DFT results

α-cristobalite SiO2(101) with 4.9 single silanols per nm², band of the Si-O stretch of OH bonded to Si (mixed with the motion of the slab's own bonds; bend of OH bonded to Si; 5 modes per cell) at the reacting site before the step O-Ru(C5H5)* + HCOOH → O-Ru(O2CH)* + CpH (earlier: RuCp2 binds at O-H and loses Cp as CpH), 1.6 nm² cell | r²SCAN+rVV10 (remark: such values missed their lab check in r2SCAN+rVV10) | intensity-weighted mean harmonic frequency 919 cm^-1 | harmonic wavenumber ν̃ of the deuterated analogue (D instead of H) 909 cm^-1
Ru(0001), with a quarter layer of O in hcp hollows (2×2), band of the umbrella of CH3 bonded to Al (one mode per cell) at the reacting site after the step AlMe3 → AlMe2* + Me*, simulation cell of 1.0 nm² | r²SCAN+rVV10 (remark: such values missed their lab check in r2SCAN+rVV10; the product may have lower forms) | harmonic frequency ω 1197 cm^-1 | harmonic wavenumber ν̃ of the deuterated analogue (D instead of H) 941 cm^-1
amorphous HfO₂ surface with 6.7 OH groups per nm², loss peak (mostly the O-H stretch of OH bonded to two Hf) in the infrared difference spectrum (after less before, reacting groups only, field normal to the surface, 20 cm-1 line width) of the step O-H* + HfCl4 → O-HfCl3* + HCl, simulation cell of 1.2 nm² | r²SCAN+rVV10 (remark: such values missed their lab check in r2SCAN+rVV10; one small patch, and a learned potential made the glass; the product may have lower forms) | harmonic frequency ω 3816 cm^-1
β-Si₃N₄(0001) with surface densities of 6.0 nm⁻² for NH₂ and 6.0 nm⁻² for NH, band of the twist of CH2 bonded to two C (mixed with the rock of CH3 bonded to C; bend of CH bonded to two C and Ru; one mode per cell) at the reacting site after the step N-H* + Ru(EtCp)(dmpd) → N-Ru(EtCp)* + Hdmpd (dmpd = 2,4-dimethylpentadienyl), simulation cell of 1.5 nm² | DFT-PBEsol (remark: such values missed their lab check in r2SCAN+rVV10; the product may have lower forms) | harmonic frequency ω 1227 cm^-1
wurtzite GaN (space group P6₃mc), Be_{Ga}-Al_{Ga} pair, charge 0, Cs symmetry, local vibrational mode: the highest of 8 | DFT-r2SCAN (remark: may lie within the host's longitudinal optical band) | harmonic frequency ω 756 cm^-1
amorphous InGaZnO4 with 6.9 OH per nm², band of the bend of OH bonded to Ga (one mode per cell) at the reacting site after the step O-SiH3* + H2O → O-SiH2(OH)* + H2 (earlier: SiH3(NiPr2) binds at O-H and loses NiPr2 as HNiPr2), 1.2 nm² cell | rev-vdW-DF2 (remark: such values missed their lab check in r2SCAN+rVV10; one small patch, and a learned potential made the glass; the product may have lower forms) | harmonic frequency ω 826 cm^-1
alpha-Al₂O₃ (space group R3̄c), Cl_{O}-C_{Al} pair, charge 0, C1 symmetry, local vibrational mode: the highest of 2 | RPBE at r²SCAN's lattice (remark: its lab check passed, but had no case like this) | harmonic frequency ω 1046 cm^-1
H-terminated Si(100)-(2×1) (one H per dimer atom), band of the bend of CH bonded to two C (mixed with the C-O stretch of O bonded to C and Ir; the higher in wavenumber of 2 such; 2 modes per cell) at the reacting site after the step Si-H* + Ir(acac)3 → Si-Ir(acac)2* + Hacac, simulation cell of 1.2 nm² | rev-vdW-DF2 (remark: the product may have lower forms) | intensity-weighted mean harmonic frequency 1183 cm^-1